First-principles data

## cubic Si$_{8}$C$_{7}$Ge in F$\bar{4}$3m, B-on-C substitution (B$_{\mathrm{C}}$) (site 2 of 2), 1-in-28 replacement
HSE06 results
remark: doubtful
net spin moment of the cell: 0.250 μB
largest spin moment on one atom: 0.033 μB